{"formula": "Pu3HgCs2O12", "sg": "P-1, no. 2", "xc": "r²SCAN+U", "absolute value of the nuclear quadrupole coupling constant of mercury [MHz]": 524, "highest NQR transition frequency for Hg [MHz]": 262}
{"formula": "ULi2K2S4", "sg": "C2/m, no. 12", "xc": "DFT-r2SCAN", "absolute value of the nuclear quadrupole coupling constant of lithium [MHz]": 0.036, "highest NQR transition frequency for Li [MHz]": 0.019}
{"formula": "AuIr4La2As3", "sg": "P-4m2, no. 115", "xc": "DFT-r2SCAN", "absolute value of the nuclear quadrupole coupling constant of gold [MHz]": 7.86, "highest NQR transition frequency for Au [MHz]": 3.93}
{"formula": "La12Ir6In", "sg": "Im-3", "xc": "DFT-r2SCAN", "absolute value of the nuclear quadrupole coupling constant of iridium [MHz]": 564, "highest NQR transition frequency for Ir [MHz]": 285}
{"formula": "AuPd4La2Si3", "sg": "P-4m2, no. 115", "xc": "DFT-r2SCAN", "absolute value of the nuclear quadrupole coupling constant of gold [MHz]": 227, "highest NQR transition frequency for Au [MHz]": 114}
{"formula": "AuPd2BaP", "sg": "P4/nmm, no. 129", "xc": "DFT-r2SCAN", "absolute value of the nuclear quadrupole coupling constant of gold [MHz]": 389, "highest NQR transition frequency for Au [MHz]": 194}
{"formula": "Zn2AuHf", "sg": "Cmcm, no. 63", "xc": "DFT-r2SCAN", "absolute value of the nuclear quadrupole coupling constant of gold [MHz]": 173, "highest NQR transition frequency for Au [MHz]": 94.3}
{"formula": "TcHg2RbBr8", "sg": "P-1, no. 2", "xc": "r²SCAN+rVV10", "absolute value of the nuclear quadrupole coupling constant of mercury [MHz]": 181, "highest NQR transition frequency for Hg [MHz]": 99.9}
{"formula": "Au6Pd12Zr", "sg": "R-3, no. 148", "xc": "DFT-r2SCAN", "absolute value of the nuclear quadrupole coupling constant of gold [MHz]": 20.3, "highest NQR transition frequency for Au [MHz]": 11.6}
{"formula": "AlGaIr2Co2Hf2", "sg": "P-4m2, no. 115", "xc": "DFT-r2SCAN", "absolute value of the nuclear quadrupole coupling constant of iridium [MHz]": 29.6, "highest NQR transition frequency for Ir [MHz]": 14.8}
{"formula": "BaAu2As4", "sg": "Fddd", "xc": "r²SCAN+rVV10", "absolute value of the nuclear quadrupole coupling constant of gold [MHz]": 836, "highest NQR transition frequency for Au [MHz]": 418}
{"formula": "MgHf2Ir2", "sg": "P4/mbm", "xc": "DFT-r2SCAN", "absolute value of the nuclear quadrupole coupling constant of hafnium [MHz]": 1708, "highest NQR transition frequency for Hf [MHz]": 362, "principal EFG component Vzz at the Ir site [×10²¹ V/m²]": 7.51, "Ir-site field-gradient asymmetry parameter": 0.99, "absolute value of the nuclear quadrupole coupling constant of iridium [MHz]": 148, "highest NQR transition frequency for Ir [MHz]": 85.3}
{"formula": "ZnIrTa", "sg": "Cmcm, no. 63", "xc": "DFT-r2SCAN", "absolute value of the nuclear quadrupole coupling constant of iridium [MHz]": 195, "highest NQR transition frequency for Ir [MHz]": 105}
{"formula": "InIr2Mg2", "sg": "Immm, no. 71", "xc": "DFT-r2SCAN", "absolute value of the nuclear quadrupole coupling constant of iridium [MHz]": 555, "highest NQR transition frequency for Ir [MHz]": 282}
{"formula": "L10 HgPd", "xc": "DFT-r2SCAN", "absolute value of the nuclear quadrupole coupling constant of mercury [MHz]": 91.4, "highest NQR transition frequency for Hg [MHz]": 45.7}
{"formula": "RaYAuSe3", "sg": "Cmcm", "xc": "r²SCAN+rVV10", "absolute value of the nuclear quadrupole coupling constant of gold [MHz]": 110, "highest NQR transition frequency for Au [MHz]": 60.1}
{"formula": "AlLa2Ge", "sg": "Amm2, no. 38", "xc": "DFT-r2SCAN", "absolute value of the nuclear quadrupole coupling constant of germanium [MHz]": 16.3, "highest NQR transition frequency for Ge [MHz]": 2.63}
{"formula": "LiHgPS4", "sg": "I-4", "xc": "DFT-r2SCAN", "absolute value of the nuclear quadrupole coupling constant of mercury [MHz]": 67.3, "highest NQR transition frequency for Hg [MHz]": 33.6}
{"formula": "PtHfBa", "sg": "P4/nmm, no. 129", "xc": "DFT-r2SCAN", "absolute value of the nuclear quadrupole coupling constant of hafnium [MHz]": 1525, "highest NQR transition frequency for Hf [MHz]": 327, "principal EFG component Vzz at the Pt site [×10²¹ V/m²]": -11.7, "Pt-site field-gradient asymmetry parameter": 0.00}
{"formula": "Ir2RuV", "sg": "P4/mmm, no. 123", "xc": "DFT-r2SCAN", "absolute value of the nuclear quadrupole coupling constant of ruthenium [MHz]": 5.37, "highest NQR transition frequency for Ru [MHz]": 1.61, "principal EFG component Vzz at the Ir site [×10²¹ V/m²]": -3.43, "Ir-site field-gradient asymmetry parameter": 0.61, "absolute value of the nuclear quadrupole coupling constant of iridium [MHz]": 67.8, "highest NQR transition frequency for Ir [MHz]": 35.9}
{"formula": "OsSrO3", "sg": "C2/m, no. 12", "xc": "DFT-r2SCAN", "absolute value of the nuclear quadrupole coupling constant of osmium [MHz]": 1416, "highest NQR transition frequency for Os [MHz]": 708}
{"formula": "K2OsCOBr5", "sg": "Pnma", "xc": "r²SCAN+rVV10", "absolute value of the nuclear quadrupole coupling constant of oxygen [MHz]": 0.278, "highest NQR transition frequency for O [MHz]": 0.078}
{"formula": "CrHgKCl6", "sg": "P-31c, no. 163", "xc": "r²SCAN+U+rVV10", "absolute value of the nuclear quadrupole coupling constant of mercury [MHz]": 58.8, "highest NQR transition frequency for Hg [MHz]": 29.4, "principal EFG component Vzz at the Cr site [×10²¹ V/m²]": -0.025, "Cr-site field-gradient asymmetry parameter": 0.33, "absolute value of the nuclear quadrupole coupling constant of chromium [MHz]": 0.091, "highest NQR transition frequency for Cr [MHz]": 0.046}
{"formula": "K2HgReCl8", "sg": "P2/m", "xc": "r²SCAN+rVV10", "absolute value of the nuclear quadrupole coupling constant of mercury [MHz]": 471, "highest NQR transition frequency for Hg [MHz]": 240, "Re-site field-gradient asymmetry parameter": 0.14}
{"formula": "Au6Ba2GeSi", "sg": "C2/m, no. 12", "xc": "DFT-r2SCAN", "absolute value of the nuclear quadrupole coupling constant of germanium [MHz]": 3.25, "highest NQR transition frequency for Ge [MHz]": 0.540}
{"formula": "TaIrSr2O6", "sg": "C2/m, no. 12", "xc": "DFT-r2SCAN", "absolute value of the nuclear quadrupole coupling constant of iridium [MHz]": 13.2, "highest NQR transition frequency for Ir [MHz]": 6.63, "principal EFG component Vzz at the Ta site [×10²¹ V/m²]": 1.75, "absolute value of the nuclear quadrupole coupling constant of tantalum [MHz]": 134, "highest NQR transition frequency for Ta [MHz]": 28.6}